formula; space group; functional; heat of formation [eV/atom]
LaIn2Ga2; I4/mmm; DFT-r2SCAN; -0.47
tetragonal Li1 Pa2 Rb1 S5; I4/mcm; DFT-r2SCAN; -1.84
cubic Am1 Hf1 O6 Sr1 Ti1; F4̄3m; r²SCAN+U; -3.49
monoclinic Hf1 K1 P1 S5; C2/m; r²SCAN+rVV10; -1.19
RhPt12Sb3; P4/mmm; DFT-r2SCAN; -0.10
cubic Fe1 Ir1 Np1 U1; F4̄3m; DFT-r2SCAN; -0.38
monoclinic Br3 F2 Pu2; C2/m; r²SCAN+rVV10; -2.75
cubic Ag1 Al1 La1 Sc1; F4̄3m; DFT-r2SCAN; -0.28
Cs3KCr2Br9; P-3m1; r²SCAN+U+rVV10; -1.55
monoclinic O14 P4 Sn3 Zn1; P2₁/c; DFT-r2SCAN; -2.00
orthorhombic Hf1 Mg3 Pt4; Pmma; DFT-r2SCAN; -1.00
YSiF7; P21; DFT-r2SCAN; -3.89
monoclinic Li1 Rb1 S4 W1; P2₁/m; r²SCAN+rVV10; -1.04
LiSrScF6; P-31c; DFT-r2SCAN; -4.00
tetragonal Ce4 O10 U1; I4/m; r²SCAN+U; -3.77
tetragonal Cr1 F2 In1 Se1; P4/mmm; DFT-r2SCAN; -1.78